| Compound | Symmetry | Method | Result |
|---|---|---|---|
| tetragonal Mn2GaAl | No. 123 | r2SCAN | maximum on-site magnetic moment 3.31 Bohr magnetons; magnetisation μ0M 0.00 T; magnitude of the spin polarization at the Fermi level 0.0 %; energy gain of the FM state over the most stable alternative spin configuration -59 meV per magnetic atom |
| monoclinic V3F7 | No. 15 | r2SCAN+rVV10 | formation energy per atom -3.16 eV per atom |
| trigonal barium nickel tantalate (Ba3NiTa2O9) | No. 164 | r2SCAN | maximum on-site magnetic moment 1.69 Bohr magnetons; magnetisation μ0M 0.00 T; energy gain of the FM state over the most stable alternative spin configuration -1 meV per magnetic atom |
| rhombohedral Cu3TeSe3Cl | No. 160 | r2SCAN+rVV10 | shear modulus μ 14 GPa; Young's modulus 40 GPa |